4H-SiC, hydrogen in an interstitial position neighboring aluminum at the silicon position, 4H polytype, charge 0, Cs symmetry, local vibrational mode: the highest of 4, mainly a stretch of C-H by HSE06 at r2SCAN's lattice (remark: rough, as the stretch pulls hard on its neighbours) => mode frequency (harmonic) 2971 cm^-1
gaseous SiH4⁺, doublet, rearranged, cation of: silane by ωB97X-D3(BJ) => charge on the Si atom from Hirshfeld population analysis (HPA) 0.67 e, lowest Hirshfeld partial charge on any H atom 0.03 e, maximum Hirshfeld partial charge among the H atoms 0.14 e, Hirshfeld spin population on the Si atom 0.80, lowest Hirshfeld atomic spin density among the H atoms 0.03, highest Hirshfeld-partitioned spin population at a single H center 0.06
a-InGaZnO4 obtained at a quenching rate of 3 K ps⁻¹, Ga atom (bonded to 5 O and 1 H; to 4 O without the defect; 2.14 Å from the defect) at interstitial H (charge -1; as H on metal; nearest metals In at 1.8 Å, Ga at 2.1 Å, Ga at 2.6 Å, Ga at 2.8 Å and Ga at 2.8 Å) by LAK on r2SCAN geometries (remark: such values missed their lab check; a learned potential made the glass; usually not the lowest form at this charge; includes a lasting rearrangement of the glass) => nuclear quadrupole coupling constant C_Q of ⁷¹Ga 14.2 MHz
hcp Ru, substitutional sulfur dopant by DFT-PBEsol (remark: it may have changed its form; this method missed its lab check) => ΔEf at +1% strain under uniaxial stress along [100] -16 meV
F-terminated α-cristobalite SiO2(101) (4.9 F nm⁻²), etch step (*O)3SiF + HF(g) + H2O(g) → (*O)2SiF2 + *OH + H2O(g) (HF breaking the Si-O back bond, with H2O as the proton's relay), 1.63 nm² surface cell by HSE06-D3(BJ)//r2SCAN+rVV10 with a ωB97M-V cluster correction (remark: r2SCAN+rVV10 missed its lab check on barriers; a better way to the gas may need less; a lower path may exist) => overall reaction barrier, taken as the greatest climb from any state to a later one on the energy profile including desorption 0.99 eV
SiHOH adsorbed on W(110) by rev-vdW-DF2 (remark: this method missed its lab check) => formation energy (gas-phase references: H2O, SiH4, H2) -2.76 eV
gaseous GaMe2(O2CH), name: (formato)dimethylgallium by ωB97M-V without VV10//ωB97X-D3(BJ) (remark: not checked against measurements) => mean static electronic polarizability volume α′ 10.4 Å^3
wurtzite CdSe in P63mc, chlorine at the selenium position by r2SCAN+rVV10 with HSE06 band edges + a hydrogenic model with r2SCAN's band mass (remark: spin-orbit coupling matters here, and is left out; this method missed its lab check) => (+1/0) charge transition level above the VBM 1.57 eV, (+1/0) charge transition level below the CBM 0.02 eV